DFT results

Formula	Symmetry	Theory	Result
triclinic HgIn2UI6	P1, #1	r2SCAN+U	nearest-neighbour bond length d(U–I) 2.99 angstrom; nearest-neighbour bond length d(Hg–In) 3.30 angstrom; nearest-neighbour bond length d(In–I) 3.30 angstrom
MgVAsO6	P-31c	DFT-r2SCAN	nearest-neighbour bond length d(As–O) 1.82 angstrom; nearest-neighbour bond length d(V–O) 1.87 angstrom; nearest-neighbour bond length d(Mg–O) 2.14 angstrom
monoclinic Hf2Ti4Sn3C3	C2/c, #15	DFT-r2SCAN	nearest-neighbour bond length d(Ti–C) 2.15 angstrom; nearest-neighbour bond length d(Hf–C) 2.23 angstrom; nearest-neighbour bond length d(Ti–Sn) 2.98 angstrom
monoclinic Y6GeC2Se3	C2/m, #12	DFT-r2SCAN	nearest-neighbour bond length d(Y–C) 2.51 angstrom; nearest-neighbour bond length d(Y–Ge) 2.79 angstrom; nearest-neighbour bond length d(Y–Se) 2.83 angstrom